First-principles data

[vdW-DF] ZnY2GeN4 in I-42m: cell volume per atom = 16 Å³ per atom